Calculated properties

* trigonal MnNiSe2O8 (space group P-3m1, No. 164), neutral Se vacancy (V_Se), 36-atom supercell, referenced to the pure elements: r2SCAN+rVV10 (remark: not the ground state; doubtful) formation energy E_f 7.8 eV
* Ti3Ta2Al2C3 (space group R3m), neutral Ti vacancy (site 2 of 3), 40-atom cell, from the pure elements: PET-MAD-S 1.6 (machine-learned potential) formation energy E_f 4.7 eV
* hexagonal TaNbCN (space group P63mc, No. 186), neutral C vacancy (V_C), 32-atom supercell, referenced to the pure elements: optB88-vdW (remark: doubtful: it includes the strain energy of another functional's geometry) formation energy E_f 1.5 eV
* tetragonal Ba3Ga2 (space group P4/mbm, No. 127), neutral Ba vacancy (V_Ba) (4-fold site), in the barium-rich limit, using a cell of 30 atoms: r²SCAN formation energy E_f 1.1 eV